Calculated properties

Calculations on diffusion of boron along the Σ3 (112)[1-10] symmetrical tilt grain boundary in body-centered cubic tungsten with GGA-PBEsol (remark: the same calculation in r2SCAN missed its lab check) yield a ΔE_sub of B relative to the most stable B state there of 1.43 eV.

Calculations on B transport along the coincidence interface of Rh(111) with Ti(0001) (16:13 surface cells in registry, relative rotation 13.9°, titanium strained by 1.6% and 1.6%) with GGA-PBEsol (remark: the same calculation in r2SCAN missed its lab check; an idealized interface; metastable, as the host can rebuild around the defect) yield a ΔE_sub of B relative to the most stable B state there of 1.33 eV.

With GGA-PBEsol, we obtain for B diffusion along the Σ3 (110) twist grain boundary in bcc Mo (remark: the same calculation in r2SCAN missed its lab check) a ΔE_sub of B relative to the most stable B state there of 0.90 eV and an energy of B in the interstitial position above its ground-state configuration there of 0.00 eV.